Calculated properties

[B2GP-PLYP-D3(BJ)//ωB97X-D3(BJ)] gas-phase dissociation W(CO)5(PMe3) → W(CO)5 + PMe3 (remark: not checked against measurements): bond dissociation energy (BDE) at 0 K = 2.56 eV
[HISS] interstitial O near the interface of amorphous HfO2 on amorphous SiO2, 6.0 Å into the amorphous HfO2 from interface 1, bonded to 2 O at charge +2, bonded to 3 Hf at charge -2 (remark: one site in one model; the same calculation in HSE06 missed its lab check): Fermi level above the amorphous HfO₂ VBM at which charge states +2 and +1 have equal formation energy = 1.77 eV, Fermi level above the amorphous HfO₂ VBM at which charge states +1 and 0 have equal formation energy = 1.88 eV
[HSE06] ordered In₀.₂₅Al₀.₇₅P [P4̄3m, #215], silicon in an interstitial position, alloy with an ordered atomic arrangement (remark: a lower state may be missing; the guest may have taken a host atom's site; a charge may not be stable; the host's gap may be too narrow; this method missed its lab check): ε(0/2-) − E_v = 2.34 eV, E_c − ε(0/2-) = 0.06 eV
[r2SCAN molecular dynamics] amorphous SiO2 with 2.1 OSiMe3 and 2.1 OH per nm², recoil ejection of Si(OH)2 from the surface, kick along the outward normal to the group Si(OH)2 as a whole, which has 2 Si-O bonds to the surface and whose Si lies 4.83 Å below the highest atom, 1.45 nm² cell at 0 K, one trajectory after a recoil of 17.43 eV (remark: may be off, as the trajectory didn't conserve energy well; a learned potential made the glass): rise in potential energy 7.37 fs into the simulation = 2.09 eV, rise in potential energy 14.98 fs into the simulation = 4.78 eV, rise in potential energy 24.79 fs into the simulation = 7.22 eV, rise in potential energy 35.83 fs into the simulation = 8.16 eV, rise in potential energy 49.29 fs into the simulation = 9.09 eV, rise in potential energy 65.87 fs into the simulation = 10.48 eV
[HISS] aluminum nitride (AlN), interstitial nitrogen, spin state with total moment 0 μB for defect charge +3 and 1 μB for defect charge +2 (remark: the carrier changes its orbital on the way; such barriers missed their lab check, and real ones can be far lower): classical h⁺ capture barrier (CCD curve crossing, q_initial = +2) = 0.34 eV, Marcus barrier for hole capture in charge state +2 = 0.22 eV
[PBEsol] clean, 2×1-reconstructed (001) face of silicon, band of the C-H stretch of CH bonded to three Si (one mode per cell) at the reacting site after the step AsH3(g) → AsH2* + H* (at the two atoms of one dimer (bare Si and bare C)), 2.4 nm² supercell (remark: the product may have lower forms): average bond length for the stretching mode = 1.109 Å
[harmonic transition-state theory on r2SCAN+rVV10//rev-vdW-DF2] reaction AlCpI2* → AlCpI* + I* on Al/Cu-terminated η2-CuAl(001) (axes b < c < a) (remark: the same calculation in rev-vdW-DF2 missed its lab check on barriers; an adsorbate has partly split; the barrier may be too low, as DFT didn't follow the whole path): log10 of the reverse rate constant in s⁻¹ at 300 °C, per site at unit coverages = 12.3
[HSE06 on r2SCAN geometries] cadmium telluride (CdTe) [F4̄3m, #216], H_i at the 30° Cd-core Shockley partial, Burgers vector 1/6⟨112⟩, line along ⟨110⟩, glide plane (111), core structure: glide set, unreconstructed, one defect per 18.5 Å of line (remark: the same calculation in r2SCAN missed its lab check in Si; includes the potential of a charged line, which depends on the cell): defect–dislocation interaction energy at E_F = E_g/2 above the VBM, attraction counted as positive, charge -1 at the core and +1 in bulk = 0.56 eV, segregation energy to the dislocation for charge state +1, sign chosen so that positive means attraction = -0.06 eV, segregation energy to the dislocation for charge state -1, sign chosen so that positive means attraction = 1.72 eV
[r2SCAN] interstitial O near the interface of amorphous HfO2 on amorphous In2O3, 1.7 Å into the amorphous HfO2 from interface 2, bonded to 2 In + 1 O at charge +2, bonded to 2 Hf + 1 In at charge -2 (remark: one site in one model; a metastable level in HSE06; not converged with the cell's size; its depth differs with its charge; the same calculation in HSE06 missed its lab check): Fermi level above the amorphous In₂O₃ VBM at which charge states +2 and +1 have equal formation energy = 0.86 eV, Fermi level above the amorphous In₂O₃ VBM at which charge states +1 and 0 have equal formation energy = 0.63 eV
[LC-ωPBE-D3(BJ)/SMD//B3LYP-D4] the aqueous oxidation of the Si-Ge bond of Si(GeH3)3-GeH3 (a cluster model of SiGe) by H2O2 with NH3, 3 further explicit waters, etchant at 1 mol/L, its parts already together, multistep oxidation (remark: this method missed its lab check): Gibbs free energy of association of the separated reactants into the reactant complex at 25 °C = 25.5 kJ/mol, ΔG‡(TS1) vs. separated reactants (Si–O formation, 25 °C) = 72.9 kJ/mol, Gibbs free energy of the intermediate (adduct) relative to the separated reactants at 25 °C = 71.2 kJ/mol, Gibbs energy at 25 °C of the 2nd TS (forming bond Ge–O, breaking bonds Si–Ge and O–O) minus that of the separated reactants = 125.6 kJ/mol, relative free energy of the product complex (PC) at 25 °C, with the sum of the isolated reactants set to zero = -367.5 kJ/mol
[CCSD(T)//ωB97X-D3(BJ)] gas-phase dissociative ionization e⁻ + Ta(NtBu)(NH2) → Ta(NtBu) + NH2⁺ + 2 e⁻ (remark: not checked against measurements; spin-contaminated): thermochemical threshold at 0 K = 15.22 eV
[HSE06 ΔSCF on r2SCAN+rVV10 geometries] bare (111) face of Cu₂O, surface Cu atom (bonded to O, and to Cl of the adsorbate; 0.6 Å below the adsorbate-free surface's top heavy atom) beside reacted SiHCl3 (split into Cl2HSi (on Cu and O) and Cl (on Cu)), 0.81 nm⁻² coverage (remark: its lab check passed, but had no case like this; another termination may be more stable; the surface is metastable, as it has a lower form; includes a rearrangement of the slab; other products may be lower; less sure for a transition metal in a compound): ΔE_B(Cu 2p3/2) relative to the substrate line = 0.41 eV